Pt$_{6}$CuSn [#225]
functional: r2SCAN meta-GGA
density of electronic states at ε$_{F}$: 0.84 per eV per atom

ScTaCo2 [P4/mmm]
functional: r2SCAN meta-GGA
ΔH$_{f}$: -0.3 eV/atom

YRuRhSn [#216]
functional: r2SCAN meta-GGA
N(E$_{F}$) with SOC: 0.11 per eV per atom

CaMg(HAsO$_{4}$)$_{2}$·2H$_{2}$O [#2]
functional: r²SCAN+rVV10
ΔH$_{f}$: -1.7 eV/atom

Ti3In2Ga [Cmmm]
functional: r2SCAN meta-GGA
C$_{44}$: 89.0 GPa
C$_{55}$: 90.8 GPa
C$_{66}$: 77.6 GPa

Sn$_{2}$(SO$_{4}$)$_{3}$ [#148]
functional: r2SCAN meta-GGA
electron effective mass m*: 4.50 m_e

Zn$_{2}$Sc$_{2}$O$_{5}$ [#160]
functional: r²SCAN + spin-orbit coupling
spin splitting ΔE$_{VB}$: 0.00 meV
conduction-band spin splitting: 15 meV

Sr2LaAgSe4 [P2/m]
functional: r²SCAN+rVV10
C$_{44}$: 31.1 GPa
C$_{55}$: 29.6 GPa
C$_{66}$: 19.8 GPa
C$_{15}$: -8.7 GPa
C$_{25}$: 4.8 GPa
C$_{35}$: -2.8 GPa